Calculations on a neutral Se vacancy in PbSnSSe (space group P2/m) (32-atom cell) with hybrid DFT (HSE06) yield a calculated width of the largest electronic gap close to EF of 0.335 eV and a calculated energy gap between occupied and unoccupied states of 0.335 eV. Calculations on Sc8HfGe3N3 (space group #1) (dopants on nearby sites) with PET-OMAD-S (machine-learned potential) yield a pairwise interaction energy ΔE_int (positive = repulsive) of 0.064 eV. Calculations on LiLuNiGe (space group F-43m) with DFT-PBEsol yield a direction-averaged hole mass mh (harmonic mean) of 0.297 m_e, an isotropic shear modulus μ (Hill approximation) of 60.86 GPa, a modulus of elasticity (Hill average) of 153.1 GPa, a C11 of 172.1 GPa and a C12 of 72.15 GPa. With DFT-PBEsol, we obtain for Cl_O in a sheet of TeO3 (1 in every 24 substituted) (remark: doubtful) an E_vac − EF of 6.54 eV. Calculations on Zr_Ti (next to 8 Mn) in FeMn3Ti4 (space group #123) (1 in every 16 substituted) with DFT (r2SCAN) (remark: doubtful) yield a density of states within about 0.4 eV of the Fermi energy of 0.905 states/eV per atom, a spin polarisation in the vicinity of the Fermi level of -54.14 %, a net μ_spin per cell of 12.83 Bohr magnetons and a largest atomic spin magnetic moment of 2.464 Bohr magnetons. Calculations on Cu2ZnPbS4 (space group Pmn21) with PET-OMAD-S (machine-learned potential) yield an isotropic shear modulus μ (Hill approximation) of 22.27 GPa, a modulus of elasticity (Hill average) of 60.25 GPa, a highest phonon frequency at q = 0 for the cell used in the calculation of 317.1 cm^-1, an isotropic Poisson ratio (VRH) of 0.353, a longitudinal sound velocity vl (polycrystalline) of 4.241 km s⁻¹ and a transverse acoustic velocity vT in polycrystalline form of 2.023 km s⁻¹. Calculations on Mo3V5 (space group #123) with MACE-MPA-0 (machine-learned potential) yield an E_f of -0.10 eV/atom. With DFT (r2SCAN), we obtain for N_C (site 2 of 4) in Ti2Hf5C7 (space group #12) (1 in every 21 substituted) a density of states within about 0.4 eV of the Fermi energy of 0.124 states/eV per atom.